First-principles data

With r2SCAN, we obtain for Cr5B4 [No. 71] a volume of 9 Å³/atom.
Calculations on Ga2MnSrO6 [No. 14] with r2SCAN+U (remark: the magnetic order is undecided) yield a largest atomic moment of 2.65 μB, a magnetisation of 0.00 T and a lead of parallel spins over the best other order of 0.0 meV per magnetic atom.
Calculations on PtZr4Si4 (11-1) [No. 14] with r2SCAN yield a surface energy of 1.7 J/m2.
Calculations on cubic perovskite BaNbO3 [Pm-3m] with r2SCAN yield a net magnetic moment of 0.0 μB/atom.
With r2SCAN+U+rVV10, we obtain for RuSiO6 [P-1] a calculated least direct gap of 1.54 eV.
With r2SCAN+rVV10, we obtain for P2O2Te [No. 33] a formation energy of -1.1 eV/atom.
With r2SCAN, we obtain for Co4BaN2 [No. 119] a formation energy of 0.0 eV/atom.
With r2SCAN, we obtain for LaCo4Ru [Cmmm] a net magnetic moment of 1.3 μB/atom.
When BaO (rocksalt, Fm-3m) is measured, the band gap is 4.0 eV. Calculations on NiAs-type BaO [No. 194] with an optimally tuned hybrid with spin-orbit coupling yield a calculated band gap of 4.4 eV.
With PBEsol+U+V (U and V by linear response), we obtain for ZnCuO2 [No. 12] (element: Cu) a largest moment of an atom by PBEsol+U+V of 0.67 μB.
Calculations on NiCsO2 [No. 64] with r2SCAN+U yield a formation energy of -1.2 eV/atom.
Calculations on InAgS2 [No. 33] with r2SCAN yield a formation energy of -0.6 eV/atom.
Calculations on FeCoF5 [No. 2] with r2SCAN+U yield a shear modulus of 35 GPa and a Young's modulus of 88 GPa.
Calculations on GaP3N6 [No. 191] with r2SCAN+rVV10 yield a density of 3.62 g/cm³, an energy above competing phases of 228 meV/atom and a cohesive energy of 4.53 eV/atom.
Calculations on ZnTi2GeS6 [Cm] with r2SCAN+rVV10 yield a density of 3.59 g/cm³, an energy above competing phases of 131 meV/atom, a cohesive energy of 4.44 eV/atom and a states at Fermi level of 0.06 per eV per atom.
With r2SCAN, we obtain for FePtGa [P63/mmc] a volume of 14 Å³/atom.